DFT results

Neutral v_V in VHfO3 (R-3) was studied in r²SCAN+U, where its M_tot(with vacancy) − M_tot(pristine) equals 1 μ_B. Within r2SCAN, Bi2Zr3N2 (R-3m) is found to have a magnetic moment of 0.00 μ_B/atom.